- Pt$_{2}$Nb$_{3}$Ti$_{4}$ (P$\bar{3}$m1): AM05 (remark: doubtful: it includes the strain energy of another functional's geometry) formation energy from the elements -0.5 eV atom⁻¹
- Y$_{5}$LaAs$_{5}$P (Cm): PBEsol formation energy from the elements -1.6 eV atom⁻¹